First-principles data

According to r2SCAN with HSE06 band edges + a polaron self-interaction correction, Be_Zr in ordered Hf0.5Zr0.5O2 (space group Cmmm) (remark: the host's gap may be too narrow; the carriers probably lie mostly on the host's atoms) has a (−1/+2) thermodynamic transition level above the valence band edge of 1.08 eV, a (−1/+2) thermodynamic transition level below the conduction band edge of 4.22 eV, a (−2/−1) thermodynamic transition level above the valence band edge of 1.12 eV and a (−2/−1) thermodynamic transition level below the conduction band edge of 4.17 eV.
At the r2SCAN+rVV10 level, an outer-sublayer S site substituted by Cl in suspended monolayer TiS3 (remark: depends on the cell's size; such values missed their lab check) shows a (−1/0) thermodynamic transition level above the valence band edge of 0.31 eV, a (−1/0) thermodynamic transition level below the conduction band edge of 0.21 eV and a vacuum-aligned ε(0/-1) of -5.28 eV.
At the HSE06 level, As on N's site next to Cd on Ga's site in wurtzite GaN (space group P63mc) (in its lowest form at each charge) (remark: its two charges lie on unlike sites or axes; not checked against measurements) shows a (0/+1) thermodynamic transition level above the valence band edge of 0.45 eV, a shift per unit pressure of the (+1/0) defect level measured from the valence band edge, ET − EV of 1 meV/GPa and a pressure coefficient of the depth of the (+1/0) charge transition level below the conduction band edge of 37 meV/GPa.
According to HSE06, the (N_Si–C_i) defect complex in Si (N↑ − N↓ equivalent to 1 μB at q = 0 and 0 μB at q = -1) has a (−1/0) thermodynamic transition level above the valence band edge of 0.98 eV and a (−1/0) thermodynamic transition level below the conduction band edge of 0.16 eV.
At the DD-RSH-CAM level, Sr on In's site in In3AlAs4 (space group P-43m) (an ordered alloy) (remark: spin-orbit coupling matters here, and is left out; a lower state may be missing; a charge may not be stable; this method missed its lab check) shows a (0/+1) thermodynamic transition level above the valence band edge of 0.20 eV, a (0/+1) thermodynamic transition level below the conduction band edge of 0.95 eV, a (−1/0) thermodynamic transition level above the valence band edge of 0.34 eV and a (−1/0) thermodynamic transition level below the conduction band edge of 0.82 eV.
According to r2SCAN+rVV10 with HSE06 band edges, Gd_Mg in ordered Mg0.75Cd0.25Te (space group P-43m) (ordered phase of the alloy) (remark: the carriers may be the host's own; spin-orbit coupling matters here, and is left out; the host's gap may be too narrow; this method missed its lab check; 4f levels left out) has a (−1/+1) thermodynamic transition level above the valence band edge of 2.50 eV and a (−1/+1) thermodynamic transition level below the conduction band edge of 0.25 eV.
At the HSE06 level, Si on Hf's site next to a vacancy of O in monoclinic HfO2 (space group P21/c) (on the O site with 3 Hf neighbours at a mean 2.08 Å, net spin 1 μB at charge -1 and 0 μB at charge -2) shows a (−2/−1) thermodynamic transition level above the valence band edge of 5.22 eV and a (−2/−1) thermodynamic transition level below the conduction band edge of 0.50 eV.
At the DD-RSH-CAM level, Bi on Se's site in alpha-GeSe (space group Pnma) (remark: may be too deep; spin-orbit coupling matters here, and is left out; a charge may not be stable; this method missed its lab check) shows a (−1/0) thermodynamic transition level above the valence band edge of 0.43 eV and a (−1/0) thermodynamic transition level below the conduction band edge of 0.88 eV.
At the r2SCAN level, Ag_In in cubic In2O3 (on In bonded to 6 O at 2.19 Å on average, magnetization 0 μB per cell at charge 0 and 1 μB per cell at charge -1) (remark: this method missed its lab check) shows a (−1/0) thermodynamic transition level above the valence band edge of 1.46 eV and a (−1/0) thermodynamic transition level below the conduction band edge of 0.21 eV.
At the r2SCAN+rVV10 with HSE06 band edges + a hydrogenic model with r2SCAN's band mass level, Sc_Ge in ordered GeSe0.75S0.25 (space group P-1) (ordered alloy, 2i site coordinated by 1 S and 2 Se, mean distance 2.53 Å) (remark: less sure for a partly filled d or f shell; this method missed its lab check) shows a (0/+1) thermodynamic transition level above the valence band edge of 1.44 eV and a (0/+1) thermodynamic transition level below the conduction band edge of 0.01 eV.
According to DD-RSH-CAM, As_i in ordered Ga0.25Al0.75P (space group P-43m) (ordered phase of the alloy) (remark: a lower state may be missing; this method missed its lab check) has a (−1/+1) thermodynamic transition level above the valence band edge of 1.62 eV and a (−1/+1) thermodynamic transition level below the conduction band edge of 0.84 eV.
At the G₀W₀@r2SCAN + r2SCAN relaxation energies level, Pd_Ba in tetragonal perovskite BaTiO3 (remark: the perfect host is probably unstable at 0 K; less sure for a partly filled d or f shell; the host's gap is unsure; not converged with the cell's size; not checked against measurements) shows a (+1/+2) thermodynamic transition level above the valence band edge of 0.52 eV and a (0/+1) thermodynamic transition level above the valence band edge of 0.77 eV.